Crystal & Space group & Case & Theory & Remark & Result \\
\hline
monoclinic Y₄Te₃S₄ & C2/m & conduction-band electrons & r²SCAN + SOC & - & Seebeck coefficient S at T = 300 K and doping concentration 1e+18 cm⁻³ -557 uV/K; Seebeck coefficient S at T = 300 K and doping concentration 1e+19 cm⁻³ -365 uV/K; Seebeck coefficient S at T = 300 K and doping concentration 1e+20 cm⁻³ -208 uV/K; Seebeck coefficient S at T = 300 K and doping concentration 1e+21 cm⁻³ -63 uV/K \\
orthorhombic CdZn₄Te₄Se & Imm2 & conduction-band electrons & r²SCAN + SOC & - & Seebeck coefficient S at T = 300 K and doping concentration 1e+18 cm⁻³ -217 uV/K; Seebeck coefficient S at T = 300 K and doping concentration 1e+19 cm⁻³ -74 uV/K; Seebeck coefficient S at T = 300 K and doping concentration 1e+20 cm⁻³ -24 uV/K \\
rhombohedral Ca₃GeN₃ & R3̄ & p-type conduction & HSE06 + SOC & - & Seebeck coefficient S at T = 300 K and doping concentration 1e+18 cm⁻³ 616 uV/K; Seebeck coefficient S at T = 300 K and doping concentration 1e+19 cm⁻³ 419 uV/K; Seebeck coefficient S at T = 300 K and doping concentration 1e+20 cm⁻³ 227 uV/K; Seebeck coefficient S at T = 300 K and doping concentration 1e+21 cm⁻³ 77 uV/K \\
monoclinic Na₃TaF₈ & C2/c & p-type conduction & r²SCAN + SOC & The holes are so heavy that they may hop rather than move in bands, which the calculation assumes & Seebeck coefficient S at T = 300 K and doping concentration 1e+18 cm⁻³ 787 uV/K; Seebeck coefficient S at T = 300 K and doping concentration 1e+19 cm⁻³ 588 uV/K; Seebeck coefficient S at T = 300 K and doping concentration 1e+20 cm⁻³ 390 uV/K; Seebeck coefficient S at T = 300 K and doping concentration 1e+21 cm⁻³ 192 uV/K \\
triclinic Sb₈Se₉S₃ & P1̄ & p-type conduction & HSE06 & - & Seebeck coefficient S at T = 300 K and doping concentration 1e+18 cm⁻³ 593 uV/K; Seebeck coefficient S at T = 300 K and doping concentration 1e+19 cm⁻³ 396 uV/K; Seebeck coefficient S at T = 300 K and doping concentration 1e+20 cm⁻³ 204 uV/K; Seebeck coefficient S at T = 300 K and doping concentration 1e+21 cm⁻³ 47 uV/K \\
rhombohedral SnGe₇Te₈ & R3m & conduction-band electrons & r²SCAN + SOC & The undoped crystal's own electrons and holes change the coefficient by 10 μV/K or more up to 10¹⁹ per cm³ at 600 K and up to 10¹⁹ at 900 K, and the second set's often at heavier doping and lower temperature too. Those values, of which some even have their sign reversed, hang on the gap, and on giving electrons and holes the same relaxation time. r2SCAN usually makes a gap too narrow. HSE06 gives these bands a gap of 0.53 eV & Seebeck coefficient S at T = 300 K and doping concentration 1e+18 cm⁻³ -400 uV/K; Seebeck coefficient S at T = 300 K and doping concentration 1e+19 cm⁻³ -216 uV/K; Seebeck coefficient S at T = 300 K and doping concentration 1e+20 cm⁻³ -93 uV/K; Seebeck coefficient S at T = 300 K and doping concentration 1e+21 cm⁻³ -60 uV/K \\
hexagonal BaNbO₃ & P6₃/mmc & conduction-band electrons & r²SCAN + SOC & The undoped crystal's own electrons and holes change the coefficient by 10 μV/K or more up to 10¹⁹ per cm³ at 300 K, up to 10²⁰ at 600 K and up to 10²¹ at 900 K, and the second set's often at heavier doping and lower temperature too. Those values, of which some even have their sign reversed, hang on the gap, and on giving electrons and holes the same relaxation time. r2SCAN usually makes a gap too narrow. HSE06 gives these bands a gap of 0.84 eV & Seebeck coefficient S at T = 300 K and doping concentration 1e+18 cm⁻³ 65 uV/K; Seebeck coefficient S at T = 300 K and doping concentration 1e+19 cm⁻³ -66 uV/K; Seebeck coefficient S at T = 300 K and doping concentration 1e+20 cm⁻³ -165 uV/K; Seebeck coefficient S at T = 300 K and doping concentration 1e+21 cm⁻³ -56 uV/K \\
monoclinic Ca₄Al₂Si₂O₁₁ & C2 & conduction-band electrons & HSE06 + SOC & - & Seebeck coefficient S at T = 300 K and doping concentration 1e+18 cm⁻³ -394 uV/K; Seebeck coefficient S at T = 300 K and doping concentration 1e+19 cm⁻³ -205 uV/K; Seebeck coefficient S at T = 300 K and doping concentration 1e+20 cm⁻³ -65 uV/K \\
rhombohedral ScSiSe₃ & R3̄ & conduction-band electrons & r²SCAN + SOC & - & Seebeck coefficient S at T = 300 K and doping concentration 1e+18 cm⁻³ -630 uV/K; Seebeck coefficient S at T = 300 K and doping concentration 1e+19 cm⁻³ -432 uV/K; Seebeck coefficient S at T = 300 K and doping concentration 1e+20 cm⁻³ -235 uV/K; Seebeck coefficient S at T = 300 K and doping concentration 1e+21 cm⁻³ -68 uV/K \\
Ca3Ti2O7 & Cmc21 & holes & HSE06 + SOC & The holes are so heavy that they may hop rather than move in bands, which the calculation assumes & Seebeck coefficient S at T = 300 K and doping concentration 1e+18 cm⁻³ 796 uV/K; Seebeck coefficient S at T = 300 K and doping concentration 1e+19 cm⁻³ 598 uV/K; Seebeck coefficient S at T = 300 K and doping concentration 1e+20 cm⁻³ 400 uV/K; Seebeck coefficient S at T = 300 K and doping concentration 1e+21 cm⁻³ 203 uV/K \\
CuSnAsS4 & Imma & holes & r²SCAN + SOC & The undoped crystal's own electrons and holes change the coefficient by 10 μV/K or more up to 10¹⁸ per cm³ at 300 K, up to 10¹⁹ at 600 K and up to 10²⁰ at 900 K, and the second set's often at heavier doping and lower temperature too. Those values, of which some even have their sign reversed, hang on the gap, and on giving electrons and holes the same relaxation time. r2SCAN usually makes a gap too narrow. HSE06 gives these bands a gap of 0.66 eV & Seebeck coefficient S at T = 300 K and doping concentration 1e+18 cm⁻³ 597 uV/K; Seebeck coefficient S at T = 300 K and doping concentration 1e+19 cm⁻³ 428 uV/K; Seebeck coefficient S at T = 300 K and doping concentration 1e+20 cm⁻³ 236 uV/K; Seebeck coefficient S at T = 300 K and doping concentration 1e+21 cm⁻³ 68 uV/K \\
Ba2ZnTeO6 & R-3m & holes & r²SCAN + SOC & - & Seebeck coefficient S at T = 300 K and doping concentration 1e+18 cm⁻³ 724 uV/K; Seebeck coefficient S at T = 300 K and doping concentration 1e+19 cm⁻³ 525 uV/K; Seebeck coefficient S at T = 300 K and doping concentration 1e+20 cm⁻³ 328 uV/K; Seebeck coefficient S at T = 300 K and doping concentration 1e+21 cm⁻³ 134 uV/K \\
Ba2TaO3N & Cmcm & electrons & HSE06 + SOC & - & Seebeck coefficient S at T = 300 K and doping concentration 1e+18 cm⁻³ -477 uV/K; Seebeck coefficient S at T = 300 K and doping concentration 1e+19 cm⁻³ -279 uV/K; Seebeck coefficient S at T = 300 K and doping concentration 1e+20 cm⁻³ -91 uV/K \\
triclinic As₂Te₂S & P1̄ & p-type conduction & HSE06 + SOC & - & Seebeck coefficient S at T = 300 K and doping concentration 1e+18 cm⁻³ 496 uV/K; Seebeck coefficient S at T = 300 K and doping concentration 1e+19 cm⁻³ 300 uV/K; Seebeck coefficient S at T = 300 K and doping concentration 1e+20 cm⁻³ 122 uV/K; Seebeck coefficient S at T = 300 K and doping concentration 1e+21 cm⁻³ 32 uV/K \\
orthorhombic perovskite NaMgF₃ & - & conduction-band electrons & r²SCAN + SOC & - & Seebeck coefficient S at T = 300 K and doping concentration 1e+18 cm⁻³ -416 uV/K; Seebeck coefficient S at T = 300 K and doping concentration 1e+19 cm⁻³ -225 uV/K; Seebeck coefficient S at T = 300 K and doping concentration 1e+20 cm⁻³ -74 uV/K \\
Ba4YCuW2O12 & P4/mmm & holes & HSE06 + SOC & - & Seebeck coefficient S at T = 300 K and doping concentration 1e+18 cm⁻³ 671 uV/K; Seebeck coefficient S at T = 300 K and doping concentration 1e+19 cm⁻³ 473 uV/K; Seebeck coefficient S at T = 300 K and doping concentration 1e+20 cm⁻³ 278 uV/K; Seebeck coefficient S at T = 300 K and doping concentration 1e+21 cm⁻³ 106 uV/K \\
monoclinic LaSiP₃ & P2₁/c & p-type conduction & HSE06 + SOC & - & Seebeck coefficient S at T = 300 K and doping concentration 1e+18 cm⁻³ 642 uV/K; Seebeck coefficient S at T = 300 K and doping concentration 1e+19 cm⁻³ 444 uV/K; Seebeck coefficient S at T = 300 K and doping concentration 1e+20 cm⁻³ 250 uV/K; Seebeck coefficient S at T = 300 K and doping concentration 1e+21 cm⁻³ 63 uV/K \\
cubic Zn₈Se₇S & F4̄3m & conduction-band electrons & r²SCAN + SOC & - & Seebeck coefficient S at T = 300 K and doping concentration 1e+18 cm⁻³ -242 uV/K; Seebeck coefficient S at T = 300 K and doping concentration 1e+19 cm⁻³ -87 uV/K; Seebeck coefficient S at T = 300 K and doping concentration 1e+20 cm⁻³ -23 uV/K \\
cubic Ag₂MoO₄ & Fd3̄m & p-type conduction & r²SCAN + SOC & - & Seebeck coefficient S at T = 300 K and doping concentration 1e+18 cm⁻³ 660 uV/K; Seebeck coefficient S at T = 300 K and doping concentration 1e+19 cm⁻³ 463 uV/K; Seebeck coefficient S at T = 300 K and doping concentration 1e+20 cm⁻³ 277 uV/K; Seebeck coefficient S at T = 300 K and doping concentration 1e+21 cm⁻³ 147 uV/K \\
monoclinic MgSn(SO₄)₂ & C2/m & p-type conduction & HSE06 + SOC & - & Seebeck coefficient S at T = 300 K and doping concentration 1e+18 cm⁻³ 662 uV/K; Seebeck coefficient S at T = 300 K and doping concentration 1e+19 cm⁻³ 464 uV/K; Seebeck coefficient S at T = 300 K and doping concentration 1e+20 cm⁻³ 269 uV/K; Seebeck coefficient S at T = 300 K and doping concentration 1e+21 cm⁻³ 97 uV/K \\
tetragonal Cd₂TeS & P4̄m2 & conduction-band electrons & r²SCAN + SOC & - & Seebeck coefficient S at T = 300 K and doping concentration 1e+18 cm⁻³ -222 uV/K; Seebeck coefficient S at T = 300 K and doping concentration 1e+19 cm⁻³ -78 uV/K; Seebeck coefficient S at T = 300 K and doping concentration 1e+20 cm⁻³ -24 uV/K \\
rhombohedral Sr₃Sc(BO₃)₃ & R3̄ & conduction-band electrons & r²SCAN + SOC & The electrons are so heavy that they may hop rather than move in bands, which the calculation assumes & Seebeck coefficient S at T = 300 K and doping concentration 1e+18 cm⁻³ -835 uV/K; Seebeck coefficient S at T = 300 K and doping concentration 1e+19 cm⁻³ -636 uV/K; Seebeck coefficient S at T = 300 K and doping concentration 1e+20 cm⁻³ -439 uV/K; Seebeck coefficient S at T = 300 K and doping concentration 1e+21 cm⁻³ -248 uV/K \\
orthorhombic SiAsSe & Pnna & p-type conduction & r²SCAN + SOC & - & Seebeck coefficient S at T = 300 K and doping concentration 1e+18 cm⁻³ 654 uV/K; Seebeck coefficient S at T = 300 K and doping concentration 1e+19 cm⁻³ 456 uV/K; Seebeck coefficient S at T = 300 K and doping concentration 1e+20 cm⁻³ 262 uV/K; Seebeck coefficient S at T = 300 K and doping concentration 1e+21 cm⁻³ 92 uV/K \\
Ti3SnO8 & P2 & holes & HSE06 + SOC & - & Seebeck coefficient S at T = 300 K and doping concentration 1e+18 cm⁻³ 669 uV/K; Seebeck coefficient S at T = 300 K and doping concentration 1e+19 cm⁻³ 472 uV/K; Seebeck coefficient S at T = 300 K and doping concentration 1e+20 cm⁻³ 284 uV/K; Seebeck coefficient S at T = 300 K and doping concentration 1e+21 cm⁻³ 138 uV/K \\
GeSb2Te4 & R3m & holes & HSE06 + SOC & - & Seebeck coefficient S at T = 300 K and doping concentration 1e+18 cm⁻³ 46 uV/K; Seebeck coefficient S at T = 300 K and doping concentration 1e+19 cm⁻³ 82 uV/K; Seebeck coefficient S at T = 300 K and doping concentration 1e+20 cm⁻³ 52 uV/K; Seebeck coefficient S at T = 300 K and doping concentration 1e+21 cm⁻³ 22 uV/K \\
tetragonal CuHg₂BS₄ & I4̄ & conduction-band electrons & HSE06 + SOC & - & Seebeck coefficient S at T = 300 K and doping concentration 1e+18 cm⁻³ -271 uV/K; Seebeck coefficient S at T = 300 K and doping concentration 1e+19 cm⁻³ -108 uV/K; Seebeck coefficient S at T = 300 K and doping concentration 1e+20 cm⁻³ -32 uV/K \\
CsSbF6 & R-3 & electrons & HSE06 + SOC & - & Seebeck coefficient S at T = 300 K and doping concentration 1e+18 cm⁻³ -464 uV/K; Seebeck coefficient S at T = 300 K and doping concentration 1e+19 cm⁻³ -270 uV/K; Seebeck coefficient S at T = 300 K and doping concentration 1e+20 cm⁻³ -104 uV/K; Seebeck coefficient S at T = 300 K and doping concentration 1e+21 cm⁻³ -25 uV/K \\
cubic In₇AlAs₈ & F4̄3m & p-type conduction & HSE06 + SOC & - & Seebeck coefficient S at T = 300 K and doping concentration 1e+18 cm⁻³ 458 uV/K; Seebeck coefficient S at T = 300 K and doping concentration 1e+19 cm⁻³ 264 uV/K; Seebeck coefficient S at T = 300 K and doping concentration 1e+20 cm⁻³ 106 uV/K; Seebeck coefficient S at T = 300 K and doping concentration 1e+21 cm⁻³ 39 uV/K \\
tetragonal Pd₅ZnSe & P4/mmm & conduction-band electrons & r²SCAN + SOC & The undoped crystal's own electrons and holes change the coefficient by 10 μV/K or more up to 10²¹ per cm³ at 300 K, up to 10²¹ at 600 K and up to 10²¹ at 900 K, and the second set's often at heavier doping and lower temperature too. Those values, of which some even have their sign reversed, hang on the overlap, and on giving electrons and holes the same relaxation time. r2SCAN can close a real gap. HSE06 gives these bands no gap & Seebeck coefficient S at T = 300 K and doping concentration 1e+18 cm⁻³ 14 uV/K; Seebeck coefficient S at T = 300 K and doping concentration 1e+19 cm⁻³ 14 uV/K; Seebeck coefficient S at T = 300 K and doping concentration 1e+20 cm⁻³ 14 uV/K; Seebeck coefficient S at T = 300 K and doping concentration 1e+21 cm⁻³ 16 uV/K \\
CuGaTeSe & Cc & electrons & HSE06 + SOC & - & Seebeck coefficient S at T = 300 K and doping concentration 1e+18 cm⁻³ -220 uV/K; Seebeck coefficient S at T = 300 K and doping concentration 1e+19 cm⁻³ -75 uV/K; Seebeck coefficient S at T = 300 K and doping concentration 1e+20 cm⁻³ -48 uV/K \\
orthorhombic Ag₅PS₄Cl₂ & Amm2 & conduction-band electrons & HSE06 + SOC & - & Seebeck coefficient S at T = 300 K and doping concentration 1e+18 cm⁻³ -324 uV/K; Seebeck coefficient S at T = 300 K and doping concentration 1e+19 cm⁻³ -144 uV/K; Seebeck coefficient S at T = 300 K and doping concentration 1e+20 cm⁻³ -39 uV/K \\
monoclinic Bi₄Te₃Se₃ & Cm & p-type conduction & r²SCAN + SOC & The undoped crystal's own electrons and holes change the coefficient by 10 μV/K or more up to 10¹⁸ per cm³ at 300 K, up to 10¹⁹ at 600 K and up to 10²⁰ at 900 K, and the second set's often at heavier doping and lower temperature too. Those values, of which some even have their sign reversed, hang on the gap, and on giving electrons and holes the same relaxation time. r2SCAN usually makes a gap too narrow. HSE06 gives these bands a gap of 0.21 eV & Seebeck coefficient S at T = 300 K and doping concentration 1e+18 cm⁻³ 389 uV/K; Seebeck coefficient S at T = 300 K and doping concentration 1e+19 cm⁻³ 313 uV/K; Seebeck coefficient S at T = 300 K and doping concentration 1e+20 cm⁻³ 146 uV/K; Seebeck coefficient S at T = 300 K and doping concentration 1e+21 cm⁻³ 24 uV/K \\